Computed values

LDA run on ilmenite-type ZnTiO3 (R-3) (remark: doubtful: it includes the strain energy of another functional's geometry) finished: relative energy vs. the C2/m polymorph = -123.8 meV atom⁻¹